DFT-HSE06 predicts that orthorhombic AgCuMoTe4 (P222, orthorhombic) has a theoretical band gap of 0.6 eV.